{"formula": "Cd (single atom) / free-standing 1L h-BN with one V_B", "case": "at the first-order saddle point of the penetration path", "xc": "r2SCAN+rVV10", "deformation energy of the sheet [eV]": 1.41}
{"formula": "(2×2)-O/Ru(0001) (0.25 ML, hcp hollow)", "case": "B atom (bonded to 3 F, and to O of the surface) of intact adsorbed BF3, surface coverage 0.99 nm⁻²", "xc": "r2SCAN+rVV10", "min. B-F bond distance [angstrom]": 1.35, "longest B–F bond length [angstrom]": 1.48, "length of the B-O bond to the substrate [angstrom]": 1.54, "vertical offset Δz from the highest non-H atom of the pre-adsorption surface [angstrom]": 1.4}
{"formula": "bulk NiCl2 crystal", "sg": "R-3m", "case": "etch reaction NiCl2(s) + 2 Hdmae(g) → Ni(dmae)2(g) + 2 HCl(g) (dmae = 2-dimethylaminoethoxide)", "xc": "ωB97M-V//r2SCAN+rVV10", "remark": "only r2SCAN+rVV10 has a lab check's verdict; another spin state is close in energy", "overall reaction energy, normalised to the number of atoms removed [eV]": 2.44}
{"formula": "CH3/Mo5Si3(110) adlayer system with Si termination", "case": "in-plane cell area 1.01 nm²", "xc": "RPBE//rev-vdW-DF2", "remark": "not checked against measurements; the surface itself rearranges; a forced packing, past saturation", "average chemisorption or physisorption energy per adsorbate at 14.9 per nm², negative if bound [eV]": -0.23}
{"formula": "amorphous TiO2 with 4.1 OH/nm²", "case": "reaction O-H* + MoO2Br2 → O-MoO2Br* + HBr, 1.46 nm² periodic slab, gas held at 10 Pa", "xc": "transition-state theory on optB88-vdW//r2SCAN+rVV10", "remark": "r2SCAN+rVV10 missed its lab check on sticking probabilities; a higher saddle may lie on the way; a lower path may exist; one patch of a glass that a learned potential made", "Arrhenius activation energy of the reaction from the adsorbed state at 250 °C [eV]": 0.34, "log10(k/s⁻¹) from the adsorbed state at 250 °C": 10.1, "log10 kr (reverse reaction, kr in s⁻¹) at 250 °C": 10.5, "log10 of the reactive sticking coefficient at 250 °C": 0.0}
{"formula": "a-InGaZnO4 (low density, 5.24 g/cc)", "case": "O atom (bonded to 1 In, 1 Ga and 1 Zn; 3.65 Å from the defect) at interstitial H (charge +1; as a hydroxyl; nearest metals In at 2.6 Å, In at 2.7 Å, In at 2.7 Å, Zn at 2.7 Å and Zn at 3.6 Å)", "xc": "r2SCAN", "remark": "not checked against measurements; a learned potential made the glass; without the cell's charged background, about 0.2 eV higher per unit of positive charge; with the core hole its sign may differ", "O 1s BE shift (initial state only) vs. mean O BE of the defect-free film [eV]": 0.42, "O 1s binding energy shift in the initial-state approximation, relative to the same atom without the defect [eV]": 0.03}
{"formula": "a-In–Ga–Zn–O with cation ratio In:Ga:Zn = 1:4:1", "case": "Zn atom (bonded to 5 O; 3.77 Å from the defect) at interstitial H (charge -1; as H on metal; nearest metals Ga at 1.6 Å, Zn at 2.5 Å, Ga at 2.7 Å, In at 2.9 Å and In at 3.3 Å)", "xc": "LAK on r2SCAN geometries", "remark": "such values missed their lab check; a learned potential made the glass; usually not the lowest form at this charge", "⁶⁷Zn quadrupolar coupling constant C_Q [MHz]": 24.9}
{"formula": "the aqueous cleavage of the Si-Si bond of SiH2F-SiH3 (a cluster model of silicon) by F⁻", "case": "3 further explicit waters, etchant at 1 mol/L, associative path", "xc": "PBE0-D3(BJ)/SMD//B3LYP-D4", "remark": "this method missed its lab check; rough, as its top isn't a saddle", "largest free energy barrier at 25 °C measured from the reactants or any preceding minimum [kJ/mol]": 75.4, "base-10 logarithm of the per-bond Eyring rate in s⁻¹ at 25 °C and an etchant concentration of 1 mol L⁻¹": -0.4}
{"formula": "interfacial Mg in the Cu(111)/Ti-TiN(111) coincidence interface (Ti-terminated TiN)", "case": "Γ = 1/0.66 atoms/nm², 4:3 interface supercell, twisted by 30°, TiN lattice strained -2.4% and -2.4%", "xc": "r2SCAN", "remark": "this method missed its lab check; an idealized interface, with no sites tried inside the TiN; the conductor would break within itself first", "Rice-Wang change in work of separation per solute atom, solute on the Cu fracture surface (negative if embrittling) [eV]": -0.59, "work of separation with solute minus that without, per area (solute on the Cu side of the fracture) [J m⁻²]": -0.14}
{"formula": "second transition state in the aqueous cleavage of the Si-Si bond of Si(OH)3-SiH3 (a cluster model of silicon) by water (helped by HF)", "case": "3 further explicit waters, etchant at 1 mol/L, associative path; at this point: Si-Si breaks and 5 H transfers", "xc": "ωB97M-V/SMD//B3LYP-D4", "bond order (Wiberg) of the Si–Si linkage to the departing fragment": 0.29, "central Si atomic charge (IAO) [e]": 1.84, "net atomic charge of the leaving Si from IAO population analysis [e]": -0.23}
{"formula": "gaseous WO2ClI", "xc": "ωB97X-D3(BJ)", "μ [D]": 2.25}
{"formula": "an isolated pair of neutral Pb and Bi atoms", "case": "lowest electronic state found, head-on collision, by centre-of-mass energy", "xc": "scalar-relativistic r2SCAN", "remark": "not checked against measurements", "internuclear separation at closest approach for E = 300 eV [angstrom]": 1.093, "internuclear separation at closest approach for E = 1000 eV [angstrom]": 0.830, "internuclear separation at closest approach for E = 3000 eV [angstrom]": 0.617}
{"formula": "bare monoclinic HfO2(-111)", "case": "ligand transfer O* + CF4 → O-CF3* + F*, which hands F to a top Hf atom (originally bonded to 6 O), 1.31 nm² cell", "xc": "ωB97M-V//r2SCAN+rVV10", "remark": "not checked against measurements", "forward activation barrier starting from the adsorbed reactant [eV]": 2.27, "transition state energy with respect to the separated reactants [eV]": 1.85, "reverse barrier [eV]": 4.09, "effective activation energy Ea,eff (largest uphill climb from any state to a later one) [eV]": 2.27}
{"formula": "an isolated pair of neutral Kr and Sr atoms", "case": "lowest electronic state found, head-on collision, by centre-of-mass energy", "xc": "scalar-relativistic LDA", "remark": "not checked against measurements", "internuclear separation at closest approach for E = 1 eV [angstrom]": 2.506, "internuclear separation at closest approach for E = 3 eV [angstrom]": 2.197, "internuclear separation at closest approach for E = 10 eV [angstrom]": 1.856, "internuclear separation at closest approach for E = 30 eV [angstrom]": 1.534, "internuclear separation at closest approach for E = 100 eV [angstrom]": 1.181, "internuclear separation at closest approach for E = 300 eV [angstrom]": 0.886}
{"formula": "a-InZnO (In:Zn = 1:3)", "case": "O atom (bonded to 3 In and 1 Zn; 3.65 Å from the defect) at an O vacancy (charge 0; the missing O was bonded to 1 In and 3 Zn; nearest metals Zn at 1.8 Å, Zn at 1.8 Å, Zn at 1.8 Å, In at 2.2 Å and Zn at 3.1 Å)", "xc": "HSE06 on r2SCAN geometries", "remark": "such values missed their lab check; a learned potential made the glass; includes a lasting rearrangement of the glass", "¹⁷O quadrupolar coupling constant C_Q [MHz]": -1.97}
{"formula": "titanium monosilicide", "sg": "Pnma, no. 62", "case": "Cu substitutional on Si", "xc": "PBEsol + defect scattering theory", "remark": "not checked against measurements; only the initial slope, as a whole at.% may add far less; may not be converged with the cell's size", "isotropic average of the dilute-limit defect resistivity per at.% [μΩ cm per at.%]": 53.9}